Computed values

Calculations on CoAs2 (Pa-3) with r2SCAN meta-GGA yield an electronic density of states near the Fermi level (within about 0.4 eV) of 0.793 states/eV per atom and an energy difference ΔE with respect to the P21/c phase of 211.1 meV/atom.
With revPBE+D3(BJ), we obtain for rhombohedral As8Te9 (No. 166) an electronic density of states near the Fermi level (within about 0.4 eV) of 0.187 states/eV per atom.
With DFT (PBE), we obtain for monoclinic HfTa5C6 (No. 12) ([010], [001] shear strain component = +0.75%) an electronic density of states near the Fermi level (within about 0.4 eV) of 0.300 states/eV per atom, an E_strain of 0.439 meV/atom and a shear stress σs of 1.642 GPa.
With DFT-LDA, we obtain for GaB5N4P2 (P3m1) an electronic density of states near the Fermi level (within about 0.4 eV) of 0.069 states/eV per atom.
With DFT (PBE), we obtain for orthorhombic ZrVN2 (No. 47) ([001], [010] shear strain component = +2.25%) an electronic density of states near the Fermi level (within about 0.4 eV) of 0.371 states/eV per atom, a highest spin magnetic moment among all atomic sites of 1.760 Bohr magnetons, an E_strain of 2.191 meV/atom and a shear stress σs of 2.861 GPa.
With PBE+D3(BJ), we obtain for trigonal NbWMo2S8 (No. 156) (remark: doubtful) an electronic density of states near the Fermi level (within about 0.4 eV) of 0.187 states/eV per atom.
With r2SCAN meta-GGA, we obtain for HfPdTi (Pnma) (at 10 GPa) an electronic density of states near the Fermi level (within about 0.4 eV) of 0.913 states/eV per atom.
Calculations on rhombohedral Mo6Cu7 (No. 166) (+1% biaxial strain parallel to (0001)) with DFT (PBEsol) yield an electronic density of states near the Fermi level (within about 0.4 eV) of 0.825 states/eV per atom, an E_strain of 3.020 meV/atom and an average in-plane stress (σxx + σyy)/2 (tensile > 0) of 3.980 GPa.